Calculations on an O atom (bonded to 1 Ga and 2 Zn; 3.46 Å from the defect) at interstitial H (charge -1; as a hydroxyl; nearest metals Zn at 2.5 Å, Ga at 2.6 Å, Ga at 2.6 Å, Zn at 2.7 Å and In at 3.0 Å) in amorphous InGaZnO4 with r²SCAN (remark: not checked against measurements; a learned potential made the glass; it may ionize in a larger cell; metals trap two of the electrons, and in HSE06 such forms are almost never as stable as charge +1; includes a lasting rearrangement of the glass; without the cell's charged background, about 0.2 eV higher per unit of positive charge; with the core hole its sign may differ) yield an initial-state O 1s binding-energy shift (relative to its element's mean in the defect-free film) of -0.70 eV and an initial-state O 1s binding-energy shift (relative to the same atom without the defect) of -0.15 eV.